Computed values

m-hafnium oxide, Nb<sub>Hf</sub>-F<sub>i</sub> pair, charge -2, spin 1, about C1 symmetry, nucleus: Hf with 7 O at 2.03 to 2.35 Å and 1 F at 2.27 Å, 3.38 Å from the atom with the most spin
functional: PBEsol on HSE06 geometries
remark: hardly checked against measurements for such a metal; the isotropic part lacks core polarization
isotropic hyperfine coupling constant of ¹⁷⁷Hf: 5.86 MHz
¹⁷⁷Hf anisotropic hyperfine parameter b (A∥ = a + 2b): -0.10 MHz